First-principles data

InAlF4 (C2/c), n-type conduction by HSE06+SOC → thermopower at 600 K for a doping level of 1e+18 cm⁻³ -678 μV K⁻¹, thermopower at 600 K for a doping level of 1e+19 cm⁻³ -479 μV K⁻¹, thermopower at 600 K for a doping level of 1e+20 cm⁻³ -281 μV K⁻¹, thermopower at 600 K for a doping level of 1e+21 cm⁻³ -95 μV K⁻¹
ScTaO4 (Pnc2), holes by r²SCAN+SOC → thermopower at 600 K for a doping level of 1e+18 cm⁻³ 838 μV K⁻¹, thermopower at 600 K for a doping level of 1e+19 cm⁻³ 640 μV K⁻¹, thermopower at 600 K for a doping level of 1e+20 cm⁻³ 442 μV K⁻¹, thermopower at 600 K for a doping level of 1e+21 cm⁻³ 248 μV K⁻¹
Y2ZnTiO6 (P21/c), holes by r²SCAN+SOC → thermopower at 600 K for a doping level of 1e+18 cm⁻³ 853 μV K⁻¹, thermopower at 600 K for a doping level of 1e+19 cm⁻³ 654 μV K⁻¹, thermopower at 600 K for a doping level of 1e+20 cm⁻³ 456 μV K⁻¹, thermopower at 600 K for a doping level of 1e+21 cm⁻³ 258 μV K⁻¹
post-perovskite MgGeO3, holes by HSE06+SOC → thermopower at 600 K for a doping level of 1e+18 cm⁻³ 788 μV K⁻¹, thermopower at 600 K for a doping level of 1e+19 cm⁻³ 590 μV K⁻¹, thermopower at 600 K for a doping level of 1e+20 cm⁻³ 395 μV K⁻¹, thermopower at 600 K for a doping level of 1e+21 cm⁻³ 220 μV K⁻¹
Na2TiF6 (P321), n-type conduction by r²SCAN+SOC (remark: The electrons are so heavy that they may hop rather than move in bands, which the calculation assumes) → thermopower at 600 K for a doping level of 1e+18 cm⁻³ -856 μV K⁻¹, thermopower at 600 K for a doping level of 1e+19 cm⁻³ -658 μV K⁻¹, thermopower at 600 K for a doping level of 1e+20 cm⁻³ -459 μV K⁻¹, thermopower at 600 K for a doping level of 1e+21 cm⁻³ -261 μV K⁻¹
wurtzite AlAs (P63mc), holes by r²SCAN+SOC → thermopower at 600 K for a doping level of 1e+18 cm⁻³ 578 μV K⁻¹, thermopower at 600 K for a doping level of 1e+19 cm⁻³ 383 μV K⁻¹, thermopower at 600 K for a doping level of 1e+20 cm⁻³ 204 μV K⁻¹, thermopower at 600 K for a doping level of 1e+21 cm⁻³ 81 μV K⁻¹
Ga7Se10 (R32), n-type conduction by r²SCAN+SOC → thermopower at 600 K for a doping level of 1e+18 cm⁻³ -683 μV K⁻¹, thermopower at 600 K for a doping level of 1e+19 cm⁻³ -486 μV K⁻¹, thermopower at 600 K for a doping level of 1e+20 cm⁻³ -292 μV K⁻¹, thermopower at 600 K for a doping level of 1e+21 cm⁻³ -107 μV K⁻¹
CdZn3O4 (P3m1), n-type conduction by HSE06+SOC → thermopower at 600 K for a doping level of 1e+18 cm⁻³ -401 μV K⁻¹, thermopower at 600 K for a doping level of 1e+19 cm⁻³ -212 μV K⁻¹, thermopower at 600 K for a doping level of 1e+20 cm⁻³ -72 μV K⁻¹
Cu2CdGeTe4 (I-42m), electrons by HSE06+SOC → thermopower at 600 K for a doping level of 1e+18 cm⁻³ -433 μV K⁻¹, thermopower at 600 K for a doping level of 1e+19 cm⁻³ -275 μV K⁻¹, thermopower at 600 K for a doping level of 1e+20 cm⁻³ -112 μV K⁻¹, thermopower at 600 K for a doping level of 1e+21 cm⁻³ -36 μV K⁻¹
Sr2AgAuO4 (C2/m), n-type conduction by HSE06+SOC → thermopower at 600 K for a doping level of 1e+18 cm⁻³ -693 μV K⁻¹, thermopower at 600 K for a doping level of 1e+19 cm⁻³ -494 μV K⁻¹, thermopower at 600 K for a doping level of 1e+20 cm⁻³ -298 μV K⁻¹, thermopower at 600 K for a doping level of 1e+21 cm⁻³ -119 μV K⁻¹
C4H7InO5 (Cmcm), electrons by r²SCAN+SOC → thermopower at 600 K for a doping level of 1e+18 cm⁻³ -557 μV K⁻¹, thermopower at 600 K for a doping level of 1e+19 cm⁻³ -360 μV K⁻¹, thermopower at 600 K for a doping level of 1e+20 cm⁻³ -174 μV K⁻¹, thermopower at 600 K for a doping level of 1e+21 cm⁻³ -47 μV K⁻¹
C3H10CaCl2N2O4 (P-1), n-type conduction by HSE06+SOC (remark: The electrons are so heavy that they may hop rather than move in bands, which the calculation assumes) → thermopower at 600 K for a doping level of 1e+18 cm⁻³ -766 μV K⁻¹, thermopower at 600 K for a doping level of 1e+19 cm⁻³ -568 μV K⁻¹, thermopower at 600 K for a doping level of 1e+20 cm⁻³ -370 μV K⁻¹, thermopower at 600 K for a doping level of 1e+21 cm⁻³ -173 μV K⁻¹
Ti3Pt4Sb4 (I-42m), n-type conduction by r²SCAN+SOC (remark: The undoped crystal's own electrons and holes change the coefficient by 10 μV/K or more up to 10¹⁹ per cm³ at 900 K, and the second set's often at heavier doping and lower temperature too. Those values hang on the gap, and on giving electrons and holes the same relaxation time. HSE06 gives these bands a gap of 1.37 eV) → thermopower at 600 K for a doping level of 1e+18 cm⁻³ -634 μV K⁻¹, thermopower at 600 K for a doping level of 1e+19 cm⁻³ -442 μV K⁻¹, thermopower at 600 K for a doping level of 1e+20 cm⁻³ -259 μV K⁻¹, thermopower at 600 K for a doping level of 1e+21 cm⁻³ -130 μV K⁻¹
NaPTeO5 (P-1), holes by HSE06+SOC → thermopower at 600 K for a doping level of 1e+18 cm⁻³ 702 μV K⁻¹, thermopower at 600 K for a doping level of 1e+19 cm⁻³ 504 μV K⁻¹, thermopower at 600 K for a doping level of 1e+20 cm⁻³ 308 μV K⁻¹, thermopower at 600 K for a doping level of 1e+21 cm⁻³ 122 μV K⁻¹
Na2CS3 (C2/c), holes by r²SCAN+SOC → thermopower at 600 K for a doping level of 1e+18 cm⁻³ 715 μV K⁻¹, thermopower at 600 K for a doping level of 1e+19 cm⁻³ 517 μV K⁻¹, thermopower at 600 K for a doping level of 1e+20 cm⁻³ 319 μV K⁻¹, thermopower at 600 K for a doping level of 1e+21 cm⁻³ 123 μV K⁻¹
Ag2Zn3F8 (C2/m), electrons by r²SCAN+SOC → thermopower at 600 K for a doping level of 1e+18 cm⁻³ -494 μV K⁻¹, thermopower at 600 K for a doping level of 1e+19 cm⁻³ -298 μV K⁻¹, thermopower at 600 K for a doping level of 1e+20 cm⁻³ -124 μV K⁻¹